vdW-DF-cx predicts that tetragonal TiTaCu (space group P4/nmm) (at a pressure of 6 GPa) has an average DOS within approximately ±0.2 eV of the Fermi level of 0.877 states/eV per atom.

GGA-PBEsol gives monoclinic ordered Mg0.25Cd0.25Zn0.5Te0.75S0.25 (space group Cm) an average volume per atom of 28.0 A^3/atom.